r2SCAN meta-GGA predicts that tetragonal ZrPd6Zn intermetallic (P4/mmm, no. 123) has an ε2^inter(3 eV) of 16 and an ε2^inter(5 eV) of 7.4.

r2SCAN meta-GGA gives cubic double perovskite TaYbBa2O6 an Yb local moment of 0.94 μ_B.

r2SCAN meta-GGA predicts that Mg2HfRh3 (P4/mmm) has a D(EF) of 0.30 per eV per atom.

r2SCAN+rVV10 gives Cs5NaBr6 (C2/m) an average atomic basin volume of cesium from Bader analysis of 40.4 Å^3, an average atomic basin volume of sodium from Bader analysis of 11.3 Å^3 and an average atomic basin volume of bromine from Bader analysis of 48.1 Å^3.